* forsterite (Mg2SiO4) (Pnma): DFT (r2SCAN) Frohlich coupling (hole) 4.4, Frohlich coupling (electron) 1.9
* HfTiO₄ (P1̄): DFT (r2SCAN) Frohlich coupling (hole) 2.8, Frohlich coupling (electron) 4.8
* Cu₃GaAl₂Se₆ (C2): DFT (r2SCAN) Frohlich coupling (hole) 0.42, Frohlich coupling (electron) 0.20
* Te₂SO₇ (Pmn2₁): DFT (r2SCAN) Frohlich coupling (hole) 4.8, Frohlich coupling (electron) 4.0
* Ba₂AlSbO₆ (Fm3̄m): DFT (r2SCAN) Frohlich coupling (hole) 3.2, Frohlich coupling (electron) 1.3
* 2H-SiC (P6₃mc): DFT (r2SCAN) Frohlich coupling (hole) 0.57, Frohlich coupling (electron) 0.33
* ilmenite-type ZnSnO₃: DFT (r2SCAN) Frohlich coupling (hole) 4.3, Frohlich coupling (electron) 1.1
* PtIn6Ga2O8 (Fm-3m): DFT (r2SCAN) Frohlich coupling (hole) 3.3, Frohlich coupling (electron) 0.46
* Zn₂SeS (P4̄m2): DFT (r2SCAN) Frohlich coupling (hole) 0.91, Frohlich coupling (electron) 0.46
* KHoS₂ (R3̄m): DFT (r2SCAN) Frohlich coupling (hole) 2.3, Frohlich coupling (electron) 2.0
* Sc₂GeTe₄ (C2/m): DFT (r2SCAN) Frohlich coupling (hole) 0.92, Frohlich coupling (electron) 0.69
* BaSbF5 (Pbcm): DFT (r2SCAN) Frohlich coupling (hole) 8.1, Frohlich coupling (electron) 4.2
* Ga₇AlAs₈ (F4̄3m): DFT (r2SCAN) Frohlich coupling (hole) 0.16, Frohlich coupling (electron) 0.064
* Sc₂O₂BrCl (Pmm2): DFT (r2SCAN) Frohlich coupling (hole) 3.8, Frohlich coupling (electron) 3.8
* Y₂HfS₅ (Pnma): DFT (r2SCAN) Frohlich coupling (hole) 1.0, Frohlich coupling (electron) 1.1